First-principles data

Calculations on a (010)-oriented Ta2Mo3 surface in Fmmm, no. 69 (t_film = 6.9 Å) with PBE yield a D(E) averaged from about 0.2 eV below to about 0.2 eV above EF of 1.024 states/eV per atom. With WC, we obtain for a (11-20)-oriented WMoC surface in P3m1, no. 156 (t_film = 7.6 Å) a D(E) averaged from about 0.2 eV below to about 0.2 eV above EF of 0.705 states/eV per atom. With revPBE, we obtain for a (001)-oriented V2NbTa2C5 surface in Immm, no. 71 (t_film = 23.0 Å) a D(E) averaged from about 0.2 eV below to about 0.2 eV above EF of 0.519 states/eV per atom. With PBEsol, we obtain for a (001)-oriented Nb4N5 surface in I4/m, no. 87 (t_film = 6.4 Å) a D(E) averaged from about 0.2 eV below to about 0.2 eV above EF of 0.341 states/eV per atom. Calculations on a (0001)-oriented hcp Ag surface (t_film = 9.5 Å) with r²SCAN yield a D(E) averaged from about 0.2 eV below to about 0.2 eV above EF of 0.287 states/eV per atom. Calculations on a (0001)-oriented hexagonal close-packed Na surface (t_film = 9.3 Å) with PBEsol yield a D(E) averaged from about 0.2 eV below to about 0.2 eV above EF of 0.493 states/eV per atom. With PBE, we obtain for MoOS in P4/nmm, no. 129 a D(E) averaged from about 0.2 eV below to about 0.2 eV above EF of 0.571 states/eV per atom. With LDA, we obtain for a (100)-oriented Hf4PtCd surface in C2/m, no. 12 (t_film = 11.3 Å) a D(E) averaged from about 0.2 eV below to about 0.2 eV above EF of 1.284 states/eV per atom. Calculations on an atomically thin sheet of HfSTe in C2/m, no. 12 (number of layers: 1) with PBE+D3(BJ) (remark: doubtful) yield a D(E) averaged from about 0.2 eV below to about 0.2 eV above EF of 0.153 states/eV per atom. With PBEsol, we obtain for a (010)-oriented RuNiGe2 surface in Pmc21, no. 26 (t_film = 12.3 Å) a D(E) averaged from about 0.2 eV below to about 0.2 eV above EF of 0.508 states/eV per atom. With PBE, we obtain for Ti2NbN3 in Immm, no. 71 a D(E) averaged from about 0.2 eV below to about 0.2 eV above EF of 0.428 states/eV per atom. With r²SCAN, we obtain for the (100) surface of TiCoNiSi6 in I4mm (3.6 Å film) (remark: doubtful) a D(E) averaged from about 0.2 eV below to about 0.2 eV above EF of 0.232 states/eV per atom. With r²SCAN, we obtain for the (111) surface of GdPt3 in Pm-3m (7.1 Å film) a D(E) averaged from about 0.2 eV below to about 0.2 eV above EF of 0.786 states/eV per atom, a spin polarization near EF of 9.25 % and a maximum atom-resolved spin moment of 7.046 μB. Calculations on the (001) surface of rock-salt TiN in Fm-3m (12.6 Å film) with PBEsol yield a D(E) averaged from about 0.2 eV below to about 0.2 eV above EF of 0.350 states/eV per atom. With r²SCAN, we obtain for a (110)-oriented Mo surface (t_film = 8.9 Å) a D(E) averaged from about 0.2 eV below to about 0.2 eV above EF of 0.857 states/eV per atom. Calculations on TaNbCN in R-3m with r²SCAN yield a D(E) averaged from about 0.2 eV below to about 0.2 eV above EF of 0.261 states/eV per atom. With PBEsol, we obtain for the (001) surface of FeCoP in Pnma (6.5 Å film) a D(E) averaged from about 0.2 eV below to about 0.2 eV above EF of 0.832 states/eV per atom, a spin polarization near EF of -42.70 % and a maximum atom-resolved spin moment of 2.025 μB. Calculations on SnP in P-3m1, no. 164 with PBE yield a D(E) averaged from about 0.2 eV below to about 0.2 eV above EF of 0.167 states/eV per atom and an average vF of 4.570 10⁵ m/s. With LDA, we obtain for a (010)-oriented ordered NbW0.5Mo0.5 surface in Cmmm, no. 65 (t_film = 9.1 Å) a D(E) averaged from about 0.2 eV below to about 0.2 eV above EF of 0.923 states/eV per atom. Calculations on a (110)-oriented CsCl-type RuAl surface (t_film = 8.4 Å) with PBEsol yield a D(E) averaged from about 0.2 eV below to about 0.2 eV above EF of 0.866 states/eV per atom. Calculations on TiMoN in I-4m2, no. 119 with PBE yield a D(E) averaged from about 0.2 eV below to about 0.2 eV above EF of 0.567 states/eV per atom. With PBE, we obtain for a (11-20)-oriented TiMoC surface in P3m1, no. 156 (t_film = 7.5 Å) a D(E) averaged from about 0.2 eV below to about 0.2 eV above EF of 0.762 states/eV per atom. Calculations on the (100) surface of SnSi in I-4m2 (16.1 Å film) with RPBE yield a D(E) averaged from about 0.2 eV below to about 0.2 eV above EF of 0.411 states/eV per atom. With PBEsol, we obtain for the (11-20) surface of MnCoS2 in R-3m (6.8 Å film) (remark: doubtful) a D(E) averaged from about 0.2 eV below to about 0.2 eV above EF of 0.643 states/eV per atom, a spin polarization near EF of 86.69 % and a maximum atom-resolved spin moment of 3.533 μB.